Calculations on tetragonal MgAg₂SiSe₄ (I-42m, tetragonal) with GGA-PBEsol yield a mean atomic volume of 24.6 Å^3/atom.
Calculations on tetragonal Sr₂CuPd₃P₄ (P-4m2, tetragonal) (+1.5% biaxial strain in the (001) plane) with r²SCAN yield a strain along the (001) plane normal of -1.495 %.
With r²SCAN+D4, we obtain for triclinic Ag₂Zn₂AlGaSe₆ (P1, triclinic) an orientationally averaged effective hole mass (harmonic average) of 0.887 m_e.
Calculations on orthorhombic Ti₄MoGeSi₂ (Imm2, orthorhombic) (-1.2% biaxial strain in the (001) plane) with GGA-PBEsol yield a computed band gap E_g of 0.00 eV.